When C15 SrAl$_2$ is calculated with r²SCAN, the polycrystalline Poisson's ratio ν (Hill average) is 0.186, the polycrystalline longitudinal elastic wave velocity v$_l$ is 5.648 km s⁻¹, the shear sound speed (polycrystalline) is 3.509 km s⁻¹ and the Debye characteristic temperature from elastic data is 402.0 K.